First-principles data

According to DD-RSH-CAM with spin-orbit coupling, LiBeAs (space group P4/nmm) has a theoretical energy gap of 1.62 eV.
At the r2SCAN+rVV10 level, KBiP2S6 (space group P21) shows a magnetic moment of 0.00 μB per atom.
According to r²SCAN, UCu2As2 (space group P-3m1, #164) has a heat of formation of -0.56 eV/atom.
At the G0W0 for the filled bands (from r2SCAN, with r2SCAN's spin-orbit coupling) level, K2PbF4 (space group P21/c, #14) shows a one-shot GW band gap of 7.24 eV, an energy width of the topmost valence-band complex in one-shot GW of 1.06 eV, a theoretical E_g − W(upper VB) in G0W0 of 6.18 eV, a G₀W₀ quasiparticle binding energy of the uppermost core band referenced to the top of the valence band of 12.46 eV, an energy gap above the outermost core band of 5.98 eV and a theoretical excess of E_g over the outer-core-to-VBM energy separation at the G0W0 level of -5.23 eV.